wurtzite GaN alloyed with Zn and Zr at 8.33% and 8.33% of the cation sites, respectively, zero external stress, single Ga<sub>40</sub>Zn<sub>4</sub>Zr<sub>4</sub>N<sub>48</sub> SQS cell, concerted ferroelectric switching via layered hexagonal geometry; r2SCAN+rVV10; volume per cation site (TS): 22.87 Å³; c/a (TS): 1.412; calculated band gap (at the transition state): 1.71 eV
antipolar orthorhombic Pbca HfO<sub>2</sub> with a titanium cation fraction of 6.25%, epitaxially strained to the (111) plane of the polar phase at 0% biaxial strain, in its own lowest-energy orientation, single Hf<sub>30</sub>Ti<sub>2</sub>O<sub>64</sub> SQS; r2SCAN+rVV10; cell volume normalized per cation site: 32.68 Å³; σ<sub>in</sub>-plane, mean (+ tensile, − compressive): 1.3 GPa
layered hexagonal phase of GaN containing calcium at 25% and tantalum at 12.5% of the cation sites, constrained to stay flat, zero external stress, random alloy modelled by one Ga<sub>30</sub>Ca<sub>12</sub>Ta<sub>6</sub>N<sub>48</sub> SQS; r2SCAN+rVV10; cell volume normalized per cation site: 25.01 Å³; ratio of the c to the a lattice parameter: 1.292
antimony-doped wurtzite GaN (4.17% of cation sites), zero external stress, random alloy modelled by one Ga<sub>46</sub>Sb<sub>2</sub>N<sub>48</sub> SQS; r2SCAN+rVV10; cell volume normalized per cation site: 23.06 Å³; ratio of the c to the a lattice parameter: 1.635; ū (cell-averaged internal parameter): 0.3785
tetragonal P42/nmc Hf<sub>0.5</sub>Zr<sub>0.5</sub>O<sub>2</sub> with Gd substituting 6.25% of the cation sites and charge-compensating vacancies on 1.56% of the O sites, epitaxially strained to the (001) plane of the polar phase at +3% biaxial strain, in its own lowest-energy orientation, single Hf<sub>15</sub>Zr<sub>15</sub>Gd<sub>2</sub>O<sub>63</sub> SQS; r2SCAN+rVV10 (remark: the tetragonal cell is distorted, and is tetragonal only on average); cell volume normalized per cation site: 35.42 Å³; σ<sub>in</sub>-plane, mean (+ tensile, − compressive): 9.5 GPa
Y/Ta co-substituted Pca2₁ ZrO<sub>2</sub> (Y on 12.5% of cation sites, Ta on 12.5% of cation sites), zero external stress, random alloy modelled by one Zr<sub>24</sub>Y<sub>4</sub>Ta<sub>4</sub>O<sub>64</sub> SQS; r2SCAN+rVV10; cell volume normalized per cation site: 34.14 Å³; average polar anion displacement relative to the fluorite structure: 0.284 Å
HfO<sub>2</sub> in the polar orthorhombic Pca2_1 phase, (111) film, ε<sub>biax</sub> = +2%, homogeneous ferroelectric switching, oxygen-crossing path, Pbcm intermediate structure; r2SCAN+rVV10; volume per cation site (TS): 33.22 Å³; calculated band gap (at the transition state): 4.79 eV
tetragonal (P42/nmc) ZrO2 with Tb on 6.25% of the cation sites and compensating vacancies on 1.56% of the O sites, stress-free, one quasi-random Zr30Tb2O63 cell; r2SCAN+rVV10; cell volume normalized per cation site: 33.77 Å³
wurtzite-type AlN containing Hf at 6.25% of cation sites and charge-balancing cation vacancies at 2.08% of cation sites, (0001) film, 0% biaxial strain, one Al<sub>44</sub>Hf<sub>3</sub>N<sub>48</sub> SQS; r2SCAN+rVV10; cell volume normalized per cation site: 21.30 Å³; ratio of the c to the a lattice parameter: 1.591; ū (cell-averaged internal parameter): 0.3855; σ<sub>in</sub>-plane, mean (+ tensile, − compressive): 0.0 GPa
antipolar orthorhombic (Pbca) HfO2 with Al on 12.5% of the cation sites and compensating vacancies on 3.12% of the O sites, with the dopants filling adjacent cation planes in turn, normal to the polar phase's b axis, stress-free, Hf28Al4O62 cell; r2SCAN+rVV10; cell volume normalized per cation site: 32.10 Å³
Mg-doped orthorhombic Pbcn HfO<sub>2</sub> with 3.12% of cation sites doped and charge-compensating O vacancies on 1.56% of O sites, epitaxially strained to the (001) plane of the polar phase at 0% biaxial strain, in its own lowest-energy orientation, single Hf<sub>31</sub>MgO<sub>63</sub> SQS; r2SCAN+rVV10; cell volume normalized per cation site: 36.58 Å³; σ<sub>in</sub>-plane, mean (+ tensile, − compressive): 4.1 GPa
HfO<sub>2</sub> (Pca2₁) doped with Si at 6.25% of the cation sublattice, (001)-oriented film at 0% biaxial strain, single Hf<sub>30</sub>Si<sub>2</sub>O<sub>64</sub> special quasirandom structure, lowest unconstrained polarization-switching path found for 32 formula units; r2SCAN+rVV10; volume per cation site (TS): 33.20 Å³; calculated band gap (at the transition state): 4.98 eV